SnPb4Se5 [R-3m, #166], substitutional Sb impurity at the Sn site (SbSn), 1 out of 4 by r2SCAN meta-GGA => unit cell dimension a 4.350 Å, average distance from the dopant site to its 6 nearest neighbors 2.941 Å, relative change in volume per atom -0.092 %
MnFe2GeN [I4/mcm, #140] by r2SCAN meta-GGA (remark: not the ground state; doubtful) => bulk elastic modulus 155 GPa
AgCa2 [Pnma, #62] by DFT-LDA => electronic density of states near the Fermi level (within about 0.4 eV) 0.820 states/eV per atom
CuNiRhTa [I-4m2, #119], substitutional Ru impurity at the Rh site (RuRh), 20% Ru doping by TM => electronic density of states near the Fermi level (within about 0.4 eV) 0.501 states/eV per atom
SnCu2LaSb, slab cut parallel to the (110) plane, ~9 Å slab cut parallel to {100} of the tetragonal parent structure, with Ag occupying the outermost Cu sites by DFT (PBEsol) => average nearest-neighbor distance 2.685 Å, thickness d from the bottommost to the topmost atom 7.399 Å, minimum distance d_min from a substitution site to any atom in the rest of the slab 2.748 Å
VKS2O8 [C2/m, #12], neutral H interstitial (H_i), pure-element reservoirs, 36-atom supercell by mBEEF (remark: doubtful: it includes the strain energy of another functional's geometry) => defect formation energy 0.8 eV
Ni3Pt2Fe3 [P4mm, #99], substitutional Cu impurity at the Fe site (CuFe) (next to 6 Fe, 2 Ni and 4 Pt), 1 out of 12 by DFT (PBEsol) => electronic density of states near the Fermi level (within about 0.4 eV) 1.018 states/eV per atom, spin polarization around the Fermi energy -37.88 %, total spin moment per cell 41.14 Bohr magnetons, maximum local spin moment 2.893 Bohr magnetons
SnSc6Se5 [C2/m, #12], neutral missing Se atom (VSe) (site 3 of 3), 36-atom host supercell by HSE06 hybrid DFT => electronic density of states near the Fermi level (within about 0.4 eV) 0.425 states/eV per atom
Ta2Zn3Al3 [Pmmm], neutral Zn-on-Al antisite (site 2 of 3), 32-atom cell, from the pure elements by HSE06 hybrid DFT (remark: doubtful: it includes the strain energy of another functional's geometry) => defect formation energy 0.0 eV
NbTiCN [I4_1md, #109] by r2SCAN+SOC (remark: doubtful: it includes the strain energy of another functional's geometry) => heat of formation -1.3 eV/atom
HgB2SnO6 [R-3, #148], neutral missing O atom (VO), pure-element reservoirs, 40-atom supercell by DFT-LDA (remark: doubtful: it includes the strain energy of another functional's geometry) => defect formation energy 5.2 eV
Mg2C3 [C2/m, #12], (100) surface, 18.6 Å thick by HSE06 hybrid DFT => computed VBM–CBM gap 1.5 eV
Fe3Ti2As2 [R3m, #160] by PET-OMat-S (machine-learned potential) => isotropic shear modulus μ (Hill approximation) 92.41 GPa, E_VRH 236.8 GPa, C11 314.2 GPa, C12 118.8 GPa, C13 118.6 GPa, C33 283.7 GPa
W2CaB6 [Immm, #71] by r2SCAN+SOC => electronic density of states near the Fermi level (within about 0.4 eV) 0.262 states/eV per atom
CdZn7S6Se2 [P1], As substituting for Se (next to 4 Zn), 1 in 4 by MACE-MPA-0 (machine-learned potential) => substitution energy 1.6 eV
CrGeO4 [I41md], (110) surface, 8.8 Å film by HSE06 hybrid DFT (remark: doubtful) => computed VBM–CBM gap 0.5 eV
Co2Cu2In2BiSb [Pm] by DFT (PBEsol) => atomic volume 17 Å^3/atom
AlAgS2 [Pna2_1, #33], (010) surface, 3.9 Å thick by HSE06 hybrid DFT => computed VBM–CBM gap 3.9 eV; vs lab value: bulk AlAgS2 (chalcopyrite, I-42d): band gap = 3.13 eV
Zr2NbBi [P4/mmm], (110) surface, 15.5 Å film by r2SCAN meta-GGA => average nearest-neighbor distance 2.972 Å, extent of the slab's atomic coordinates along the surface normal 13.98 Å, separation of the closest pair of atoms 2.841 Å
Al4Pt4Ba [I4/m, #87] by DFT (PBEsol) => atomic volume 20 Å^3/atom
RuLaGe3 [I4mm, #107], neutral missing La atom (VLa), pure-element reservoirs, 25-atom supercell by PET-MAD-S 1.6 (machine-learned potential) => defect formation energy 4.6 eV
Sc3TeSe [P2_1/m, #11], (010) surface, 3.9 Å thick by DFT (PBEsol) => electron work function 3.2 eV
In2Ga4AsSb5 [P3m1], Bi substituting for Sb (site 3 of 5), 1 in 15 by AM05 (remark: doubtful: it includes the strain energy of another functional's geometry) => substitution energy 0.4 eV
Fe3Zr2Si [P6_3/mmc, #194], (10-10) surface, 4.3 Å thick by HISS => computed VBM–CBM gap 0.0 eV
Ni5Pd [P-62m, #189], substitutional Al impurity at the Ni site (AlNi) (next to 9 Ni and 3 Pd), 1 out of 30 by r2SCAN meta-GGA => electronic density of states near the Fermi level (within about 0.4 eV) 1.291 states/eV per atom, spin polarization around the Fermi energy -75.74 %, total spin moment per cell 21.26 Bohr magnetons, maximum local spin moment 0.788 Bohr magnetons
Sc6GeTe4S [C2/m, #12] by HSE06 hybrid DFT => heat of formation -1.4 eV/atom
Al8Mn4Sc [C2/m, #12] by r2SCAN meta-GGA => electronic density of states near the Fermi level (within about 0.4 eV) 0.567 states/eV per atom
Fe5Si [P2/m, #10] by PBEsol+DMFT => largest lasting magnetic moment of any d shell in the paramagnetic regime 2.078 Bohr magnetons, highest instantaneous on-site magnetic moment of the d electrons 2.454 Bohr magnetons
Fe3MoHf2 [R-3m, #166] by HSE06 hybrid DFT (remark: not the ground state) => electronic density of states near the Fermi level (within about 0.4 eV) 0.417 states/eV per atom, spin polarization around the Fermi energy 31.83 %, maximum local spin moment 2.916 Bohr magnetons
L12 Pt3In [Pm-3m], Ir substituting for Pt, 1 in 24 by r2SCAN+SOC (remark: doubtful: it includes the strain energy of another functional's geometry) => substitution energy 0.8 eV
PNO [I212121], neutral O interstitial, 48-atom cell, from the pure elements by optB86b-vdW (remark: doubtful: it includes the strain energy of another functional's geometry) => defect formation energy 1.0 eV
6H-SiC [P63mc], Mo substituting for Si (site 3 of 3), 1 in 24 by r2SCAN+rVV10 => computed largest E_g near the Fermi energy 0.932 eV, computed ε(lowest unoccupied) − ε(highest occupied) 0.472 eV; vs lab value: undoped SiC (6H, P63mc): band gap = 3.02 eV (298 K)